Simulation summary

Zn2GeO4 (I-42d), (110) surface, 10.1 Å film; HSE06@PBE; electron affinity 5.83 eV
Al2PAs (R3m), (11-20) surface, 5.9 Å film; r²SCAN; electron affinity 5.02 eV
B8 magnesium telluride, (10-10) slab, 10.9 Å film; PBE+D4; electron affinity 4.22 eV
MgZnO2 (Pmmn, #59), (010) slab, 6.4 Å film; HSE06@PBE; electron affinity 2.63 eV
MgI2 (magnesium iodide), bromine on the iodine site in a sheet, 1 in 24; HSE06; electron affinity 2.55 eV
CuPt-ordered Ga2AsSb (R3m), (11-20) surface, 6.2 Å film; revPBE; electron affinity 4.50 eV
Cd2As2O7 (cadmium pyroarsenate), (110)-oriented slab, about 11 Å thick, with Se for the outermost O; PBEsol+D3(BJ); electron affinity 4.63 eV
15R-zinc sulfide, (11-20) slab, 3.8 Å film; LDA; electron affinity 3.31 eV [lab value: ZnS (phase not stated): electron affinity 3.9 eV (300 K)]
AlNbO4 (aluminum niobate) (Cmmm, #65), (010) slab, 6.5 Å film; LDA; electron affinity 4.47 eV
InSbTe3 (Cc), (010) surface, 16.3 Å film; PBE; electron affinity 4.59 eV
cinnabar-type HgSe (P3121), (10-10) surface, 9.8 Å film; LDA; electron affinity 4.89 eV
β-NaFeO2-type zinc germanium nitride, (100) slab, 8.3 Å film; PBE+D3(BJ); electron affinity 4.44 eV